Simulation summary

carborundum (space group F4̄3m, no. 216), interstitial Al at the Si-core 90° Lomer dislocation, Burgers vector 1/2⟨110⟩, line along ⟨110⟩, glide plane (001), core structure: 5/7 ring, one defect per 12.3 Å of line / r2SCAN (remark: this method missed its lab check in Si; the crystal between the cell's cores is strongly sheared) / defect–dislocation interaction energy at E_F = E_g/2 above the VBM, attraction counted as positive, charge +1 at the core and +3 in bulk: 3.39 eV / defect–dislocation binding energy for q = +3, positive for attraction: 3.20 eV